- 4H-SiC [No. 186], Ga_{Si}-O_{i} associate, ground-state configuration in each charge state: DD-r²SCAN (remark: the pair may not be bound; not checked against measurements) lowest principal value of the elastic dipole (positive if it expands the crystal) (charge -1, Fermi level at the valence band top) 12.3 eV, middle principal value of the elastic dipole (positive if it expands the crystal) (charge -1, Fermi level at the valence band top) 13.2 eV, highest principal value of the elastic dipole (positive if it expands the crystal) (charge -1, Fermi level at the valence band top) 38.6 eV